Calculated properties

With r2SCAN, we obtain for LiV₂O₄ [#10] a density ρ of 4.53 g/cm^3, a signed distance to the hull of all other phases (positive above) of 107 meV per atom, a cohesive energy (E_coh) of 5.70 eV/atom and an electronic density of states at the Fermi level N(EF) of 0.28 per eV per atom.
Calculations on RuBe [#194] with r2SCAN yield a density ρ of 8.58 g/cm^3, a cohesive energy (E_coh) of 5.24 eV/atom and an electronic density of states at the Fermi level N(EF) of 0.67 per eV per atom.
Calculations on DyRh₃B₂ [#191] with PBE yield a density ρ of 10.30 g/cm^3, a signed distance to the hull of all other phases (positive above) of -5 meV per atom and an electronic density of states at the Fermi level N(EF) of 0.37 per eV per atom.
Calculations on Mn2CoPd [Fm-3m] with r2SCAN yield a density ρ of 8.49 g/cm^3, a cohesive energy (E_coh) of 4.07 eV/atom and an electronic density of states at the Fermi level N(EF) of 0.38 per eV per atom.
Calculations on Mn₃O₄ [#15] with r²SCAN+U yield a density ρ of 4.63 g/cm^3. Experiment gives Mn3O4 (hausmannite, I41/amd) a density of 4.873 g/cm³ (293 K, X-ray density).
Calculations on Ba₂PbFeO₆ [#107] with r2SCAN yield a density ρ of 7.42 g/cm^3 and a cohesive energy (E_coh) of 4.90 eV/atom.
Calculations on Na₂ZrGeSe₄ [#10] with r²SCAN+rVV10 yield a density ρ of 4.71 g/cm^3, a signed distance to the hull of all other phases (positive above) of 24 meV per atom and a cohesive energy (E_coh) of 4.08 eV/atom.
Calculations on CeGdAl₂O₆ [#26] with PBE yield a density ρ of 6.85 g/cm^3, a signed distance to the hull of all other phases (positive above) of 17 meV per atom, a cohesive energy (E_coh) of 6.57 eV/atom and an electronic density of states at the Fermi level N(EF) of 0.71 per eV per atom.